First-principles data

r2SCAN+rVV10 gives trigonal ScIn2S4 [P-3m1] a theoretical band gap of 1.1 eV.

r²SCAN gives SrBi4Si3O13 [P63] a theoretical band gap of 4.1 eV.

Experiment gives SnTe (NaCl type, Fm-3m) a band gap of 0.18 eV (300 K). HSE predicts that SnTe [R3m] has a theoretical band gap of 0.5 eV.

r²SCAN predicts that FrH [Fm-3m] has a theoretical band gap of 2.3 eV.

DD-r2SCANH with spin-orbit coupling predicts that monoclinic TlInGaI3 [P2_1/m] has a theoretical band gap of 2.2 eV.

r2SCANh gives rhombohedral Ni5MnTi2O12 [R3] a theoretical band gap of 2.0 eV.

r²SCAN gives trigonal Sc3MgZr4Tc16 [P3m1] a theoretical band gap of 0.0 eV.

r²SCAN gives rhombohedral Ba4PbBi2HfO12 [R-3] a theoretical band gap of 0.0 eV.

DD-r2SCANH with spin-orbit coupling predicts that monoclinic TlCuSe4 [P2_1/c] has a theoretical band gap of 1.1 eV.

HSE gives tetragonal K2TaSbO6 [P4/mmm] a theoretical band gap of 2.4 eV.

r²SCAN gives eakerite (Ca2Al2SnSi6O18(OH)2·2H2O) a theoretical band gap of 5.2 eV.

HSE predicts that trigonal Ti3Fe4SiTe2 [P3m1] has a theoretical band gap of 1.7 eV.

r2SCAN+rVV10 gives orthorhombic MgBe3Se4 [Pmn2_1] a theoretical band gap of 3.7 eV.

DD-RSH-CAM with spin-orbit coupling gives orthorhombic NaBaBr3 [Pnma] a theoretical band gap of 6.4 eV.

HSE gives tetragonal MgCdGe2P4 [I-4] a theoretical band gap of 2.2 eV.

In experiments on V6O13 (phase not stated), the band gap is 0.12 eV (100 K, insulating phase, approximate, angle-integrated photoemission gap, soft X-ray photoemission). r2SCAN+U predicts that V6O13 [C2/m] has a theoretical band gap of 0.0 eV.

an optimally tuned hybrid with spin-orbit coupling gives orthorhombic GeRuSe [Pmn2_1] a theoretical band gap of 0.8 eV.

DD-r2SCANH with spin-orbit coupling predicts that KSi3As3 [Cmc21] has a theoretical band gap of 1.9 eV.

HSE predicts that rhombohedral HfGeI6 [R3] has a theoretical band gap of 2.8 eV.

HSE predicts that monoclinic SnGeSeS [P2_1/m] has a theoretical band gap of 1.3 eV.

HSE gives monoclinic SrY2Te4 [P2/m] a theoretical band gap of 1.3 eV.

HSE gives tetragonal PbTh3O8 [P4/nbm] a theoretical band gap of 3.6 eV.

HSE predicts that Co4Al2O9 [P-3c1] has a theoretical band gap of 4.0 eV.

GW (G0W0@r2SCAN) gives 1T'''-MoS2 [P31m] (start: r²SCAN) a theoretical band gap of 0.7 eV.

HSE gives rhombohedral CdInTeI [R3m] a theoretical band gap of 1.8 eV.

Experiment gives BiNbO4 (phase not stated) a band gap of 2.6 eV. HSE predicts that BiNbO4 [C2/c] has a theoretical band gap of 3.8 eV.

HSE predicts that K3LiBr4 [R-3c] has a theoretical band gap of 5.3 eV.

r2SCAN+rVV10 gives rhombohedral ScGeSe3 [R-3] a theoretical band gap of 1.4 eV.

HSE gives rhombohedral Rb8In27Sb19 [R3] a theoretical band gap of 0.4 eV.

evGW0 predicts that rhombohedral BeInAsTe [R3m] has a theoretical band gap of 1.9 eV.

G0W0 with spin-orbit coupling predicts that rhombohedral Cd2TeS [R3m] has a theoretical band gap of 0.9 eV.

r2SCAN+rVV10 predicts that Co2AlGe2 [P-4c2] has a theoretical band gap of 0.0 eV.